First-principles data

1. TiTaMo2 (P4mm), (110) surface, 11.1 Å film: r2SCAN work function 4.58 eV
2. Sc<sub>3</sub>GaO (scandium gallium oxide) (P6<sub>3</sub>/mmc, #194), (10-10)-oriented surface, film thickness 5.3 Å: r2SCAN work function 3.98 eV
3. V<sub>3</sub>C (vanadium carbide) (Pnma, #62), (010)-oriented surface, film thickness 6.5 Å: PBEsol work function 4.14 eV
4. Hf<sub>2</sub>ZnN (hafnium zinc nitride), slab cut parallel to the (11-20) plane, ~10 Å thick, indexed on the ordered crystal's axes, outermost Zn replaced by Mg: PBEsol work function 3.49 eV
5. Ba<sub>2</sub>AgSi (barium silver silicide), slab cut parallel to the (11-20) plane, ~9 Å thick, indexed on the ordered crystal's axes: PBEsol work function 2.55 eV
6. Ta<sub>4</sub>PtNi intermetallic (P4/mcc, #124), (101)-oriented surface, film thickness 3.9 Å: PBEsol work function 4.47 eV
7. Ca<sub>3</sub>ZnAl<sub>3</sub>Sn<sub>2</sub> intermetallic (P-62m, #189), (10-10)-oriented surface, film thickness 18.8 Å: LDA work function 3.26 eV
8. Hf<sub>3</sub>ZrSeTe<sub>7</sub> (Cm, #8), free-standing 2D crystal, 2 monolayers: r2SCAN+rVV10 work function 4.90 eV
9. Nb4InTe4Se4 (F-43m), (001) surface, 11.0 Å film: r2SCAN+D3(BJ)-ATM work function 5.01 eV
10. Rb<sub>2</sub>LaOsO<sub>6</sub> (rubidium lanthanum osmium oxide) (Fm-3m, #225), (110)-oriented surface, film thickness 12.1 Å: optB88-vdW work function 3.75 eV
11. Mg2Rh2Si (P4/mbm), (100) surface, 12.1 Å film: HSE06 work function 3.62 eV
12. Cu<sub>2</sub>SbTe<sub>3</sub> (Cc, #9), (010)-oriented surface, film thickness 14.7 Å: r2SCAN work function 5.02 eV
13. UGeO<sub>4</sub> (I4<sub>1</sub>/a, #88), (001)-oriented surface, film thickness 8.2 Å: PBEsol (remark: doubtful) work function 4.18 eV
14. Pd2AsTe (P-6m2), (11-20) surface, 6.0 Å film: HSE06 work function 4.94 eV
15. TaPt<sub>2</sub> intermetallic, slab cut parallel to the (001) plane, thickness ≈ 8 Å, indexed as {11-20} in the underlying hexagonal cell, V substituted for the outermost Ta: HSE06 (remark: doubtful: this k-mesh is coarse for a metal) work function 4.25 eV
16. Ta<sub>4</sub>Pd intermetallic (Fmmm, #69), (010)-oriented surface, film thickness 9.0 Å: HSE06 work function 4.69 eV